DFT results

hexagonal Sc6RuBi2 (P-62m), neutral antisite ruthenium on the bismuth sublattice, 27-atom simulation cell; LDA; density of states N(E) averaged over approximately EF ± 0.4 eV 1.051 states/eV per atom
tetragonal CsKTeCl4I2 (I-4m2); RS-DDH; median photon energy of the optical transitions 7.228 eV